Calculated properties

Calculations on the Cd(Mg) defect in Mg2Pt9Sb (P4/mmm, tetragonal) (1 of 8 replaced) with r2SCAN+SOC yield a mean density of states in a window of roughly ±0.4 eV centred on EF of 0.597 states/eV per atom.
Calculations on BCrW (Pnma, orthorhombic) with DFT (r2SCAN) yield a mean density of states in a window of roughly ±0.4 eV centred on EF of 0.613 states/eV per atom.